* ordered Ga0.6Al0.4As in Cm, (010) surface, t_film = 8.1 Å: PBE+D3 calculated band gap 1.1 eV [experimental value: Ga0.6Al0.4As (alloy, F-43m): band gap = 1.92 eV (film, 296 K, band-edge photoluminescence peak energy, composition by AES)]
* zinc-blende AlAs in F-43m, (110) surface, 6.1 Å film: PBE0@PBE calculated band gap 1.6 eV [experimental value: bulk AlAs (zinc blende, F-43m): band gap = 2.15 eV (300 K, indirect)]
* bcc indium, (110) surface, t_film = 7.9 Å: LDA calculated band gap 0.0 eV [experimental value: bulk In (I4/mmm): band gap = 0 eV (a metal, no gap)]
* calcium digermanide (CaGe2) in P-3m1, (11-20) surface, t_film = 18.3 Å: PBE calculated band gap 0.0 eV
* Ge3STe2 in Cm, (010) surface, 8.1 Å film: HSE06@PBE calculated band gap 1.1 eV
* SrCaHgSn in I-4m2: PBE calculated band gap 0.3 eV
* ScFeCl6, two-dimensional crystal: PBE calculated band gap 0.8 eV
* molybdomenite (lead selenite), two-dimensional crystal, 2 layers thick: rev-vdW-DF2 calculated band gap 3.2 eV [experimental value: bulk PbSeO3 (P21/m): band gap = 3.17 eV]